Computed values

bare Cu(111), HfCl4 adsorbed on a full inhibitor layer of (dimethylamino)dimethyl(octyl)silane (bound by SiMe2(nOct)(NMe2) → SiC12H28N* + ½ H2; 1.3 per nm²), less one molecule per cell,, 1.48 nm² cell, gas at 10 Pa | transition-state theory on optB88-vdW//r2SCAN+rVV10 (remark: not checked against measurements; with estimated vibrations) | log10 of the fractional coverage of physisorbed or chemisorbed intact molecules in equilibrium with the gas at 250 °C, not counting reactions -0.4
B_Se in free-standing monolayer InSe | r2SCAN+rVV10+SOC (remark: such values missed their lab check) | trap level E<sub>t</sub> − E<sub>v</sub> (2+/+) -0.61 eV | trap depth E<sub>c</sub> − E<sub>t</sub> (2+/+) 2.65 eV | vacuum-aligned ε(+2/+1) -6.85 eV | trap level E<sub>t</sub> − E<sub>v</sub> (+/0) 0.44 eV | trap depth E<sub>c</sub> − E<sub>t</sub> (+/0) 1.61 eV | vacuum-aligned ε(+1/0) -5.80 eV
SF<sub>4</sub> adsorption complex on Si<sub>0.5</sub>Ge<sub>0.5</sub>(100)-(2x1) at an hydrogen coverage of one atom per dimer atom, non-dissociative adsorption, θ = 0.82 nm⁻² | r2SCAN+rVV10 (remark: one random arrangement of the alloy; at best metastable, as a reacted form is lower in r2SCAN+rVV10) | shortest nonbonded distance from S of the adsorbed species to H of the substrate surface 2.70 Å | largest change in S-F bond length on adsorption 0.031 Å
hydroxylated α-cristobalite SiO<sub>2</sub>(101) (single silanols, 4.9 OH/nm²), reacted Ta(NMe2)5 (turned into C10H31N5Ta (with H from the slab, on O)), adsorbate coverage of 0.61 per nm² | r2SCAN on r2SCAN+rVV10 geometries (remark: other products may be lower) | vacuum level (VL) shift due to the adsorbate, referenced to the adsorbate-free surface -0.81 eV
h-BN in P6<sub>3</sub>/mmc, No. 194, Rh substituting for B (Rh<sub>B</sub>), growth conditions chosen to minimise the dopant's formation energy, chemical potentials of 0 eV (Rh) and -1.77 eV (B) referenced to the elements | r2SCAN+rVV10 with HSE06 band edges (remark: not converged with the cell's size; an unsure finite-size correction; not checked against measurements) | formation energy (charge +2, Fermi level at VBM) 4.28 eV | formation energy (charge -3, Fermi level at VBM) 19.56 eV
amorphous InGaZnO<sub>4</sub> generated with a cooling rate of 270 K/ps, H atom (neighbours Ga at 1.62 Å (which has 3 O), Zn at 1.84 Å (4 O); nearest O at 2.54 and 2.70 Å) at an O vacancy holding one H (charge +1; as H on metal; the missing O was bonded to 1 In, 1 Ga and 2 Zn; nearest metals Ga at 1.9 Å, Zn at 2.0 Å, In at 2.1 Å, Zn at 2.6 Å and Ga at 3.5 Å) | LAK on r2SCAN geometries (remark: such values missed their lab check, which had only other elements; a learned potential made the glass) | ²H quadrupolar coupling constant (C_Q) 0.077 MHz | EFG asymmetry parameter η 0.13
scission of SiF<sub>3</sub>N(CH<sub>3</sub>)<sub>2</sub>* into SiF<sub>2</sub>N(CH<sub>3</sub>)<sub>2</sub>* and F* on the (011) face of PtSi terminated by Si (axes b < a < c) | rev-vdW-DF2 (remark: not checked against measurements) | Δ<sub>r</sub>E for separately adsorbed species -1.17 eV
amorphous phase of In-Ga-Zn-O with 1:1:4 cation stoichiometry, O atom (bonded to 4 Zn at 1.89 to 2.08 Å), quenched structure 4, no defects | r2SCAN with semicore states (remark: such values missed their lab check; a learned potential made the glass) | ¹⁷O quadrupolar coupling constant C_Q 2.08 MHz
Ru(0001) (clean surface), reaction HfCp(NMe2)3 → C11H22HfN3* + H* (by C-H scission; HfCp(NMe2)3 = (cyclopentadienyl)tris(dimethylamido)hafnium) at a full inhibitor layer of isopropanol (bound by iPrOH → C3H7O* + ½ H2; 3.8 per nm²), less one molecule per cell,, 10 Pa gas pressure, 1.57 nm² cell | transition-state theory on optB88-vdW//r2SCAN+rVV10 (remark: not checked against measurements; an unconfirmed saddle; assumes that the H is carried off; the inhibitors move aside, over an unknown barrier; with estimated vibrations) | log10 of the site-normalised net rate (s⁻¹) at 150 °C, parallel reactions not considered 2.6 | log10 of the site-normalised net rate (s⁻¹) at 250 °C, parallel reactions not considered 0.7 | log10 of the site-normalised net rate (s⁻¹) at 350 °C, parallel reactions not considered -0.5
the reaction TiBr4(g) + 4/3 Si3H8(g) → TiSi2(s) + 2 SiBr2(g) + 16/3 H2(g) | CCSD(T) with measured sublimation enthalpies and rev-vdW-DF2's formation energy of the solid | heat of reaction at 298 K (ΔH) 1.74 eV
Si(OEt)4 adsorbed on bare monoclinic ZrO2(-111), non-dissociative adsorption, θ = 0.75 nm⁻² | ωB97M-V//r2SCAN+rVV10 (remark: not checked against measurements) | E<sub>slab</sub>+ads − E<sub>slab</sub> − E<sub>ads</sub>,free -3.42 eV
hydroxylated (-111) surface of monoclinic HfO<sub>2</sub> with 2.3 terminal and 2.3 bridging OH groups per nm², O atom (in C5MoO5; bonded to C, and to Hf of the surface; one of 2 alike) of the adsorbed product of the step Mo(CO)6 → Mo(CO)5* + CO, adsorbate coverage of 0.76 per nm² | HSE06 ΔSCF on r2SCAN+rVV10 geometries (remark: its lab check passed, but had no case like this; the product may have lower forms) | O 1s binding energy (referenced to the vacuum level of the adsorbate-free surface, calibrated to one measured line) 538.44 eV | O 1s chemical shift referenced to the substrate's own O 1s line 3.25 eV
a free-standing (100) film of 8 cation layers cut from anatase (I41/amd) TiO2, 2×1 cell, with 4 × (O replaced by 2 F) on each face per 72 Å² cell | r2SCAN+rVV10 (remark: not checked against measurements; these methods wrongly put other TiO2 phases below rutile) | energy relative to the bulk rutile (P42/mnm) phase and free HF and H2O at 0 K -141.5 meV per cation | bulk energy difference ΔE (parent crystal minus P42/mnm rutile) -4.3 meV per cation
[Ta(C<sub>10</sub>H<sub>12</sub>N<sub>2</sub>O<sub>8</sub>)(OH)(H<sub>2</sub>O)] in water, square antiprismatic, singlet, ligand bound by 2 amine N and 4 carboxyl O; ligand, in any protonation state: ethylenediaminetetraacetate | B3LYP-D4/C-PCM with no outer waters | shortest distance from Ta to a coordinated carboxyl O atom 2.037 Å | Ta–O(ligand carboxyl) bond length (max.) 2.072 Å | shortest bond length from Ta to the ligand's amine N 2.417 Å | longest bond length from Ta to the ligand's amine N 2.474 Å | Ta–OH bond length 1.961 Å | bond length R(Ta–OH₂) 2.303 Å
Wulff-shaped particle of θ (C2/m) Al2O3, with water at a chemical potential of -1.5 eV from a free molecule's energy at 0 K, from bulk and surface energies alone | PBEsol on r2SCAN+rVV10 geometries (remark: the same calculation in r2SCAN+rVV10 missed its lab check) | equivalent sphere diameter below which it is more stable than the α (corundum, R-3c) phase (at that phase's density) 2.1 nm
HfO2 on Ga-terminated GaAs(001), model's only Hf atom bonded to five O in the amorphous HfO2 in a stack | PBEsol on HSE06 geometries (remark: atoms' shifts narrowly missed their lab check; one small model of the interface; the frozen core made Hf's shifts 21% too large in test molecules) | Hf 4f initial-state CLS with respect to the average line position in the a-HfO<sub>2</sub> interior -0.14 eV